Mg4Ni (Ibam) was studied in r²SCAN, where its ε_2 at 0.5 eV excluding the intraband (Drude) term equals 179, its ε_2 at 0.75 eV excluding the intraband (Drude) term equals 54, its ε_2 at 1 eV excluding the intraband (Drude) term equals 30, its ε_2 at 1.25 eV excluding the intraband (Drude) term equals 28, its ε_2 at 1.5 eV excluding the intraband (Drude) term equals 29 and its ε_2 at 2 eV excluding the intraband (Drude) term equals 18.